First-principles data

Ti₂AlC [P6₃/mmc, no. 194], vacancy-assisted Cd migration, on Al's site, paired with a vacancy of Al / optB86b-vdW on r²SCAN geometries (remark: not checked against measurements) / binding energy of the solute–vacancy pair (positive values mean binding): 0.11 eV
Nb2N [P-31m], Sn migration by the vacancy mechanism, on Nb's site, paired with a vacancy of Nb / optB86b-vdW on r²SCAN geometries (remark: not checked against measurements; the host rearranges differently round the pair and the lone vacancy) / binding energy of the solute–vacancy pair (positive values mean binding): 0.71 eV
cobalt disilicide [Fm3̄m, no. 225], vacancy-assisted Fe migration, on Co's site, paired with a vacancy of Co / optB86b-vdW on r²SCAN geometries (remark: not checked against measurements) / binding energy of the solute–vacancy pair (positive values mean binding): 0.07 eV
divanadium nitride [P3̄1m, no. 162], vacancy-assisted Pd migration, on V's site, paired with a vacancy of V / r²SCAN (remark: not checked against measurements) / binding energy of the solute–vacancy pair (positive values mean binding): 0.45 eV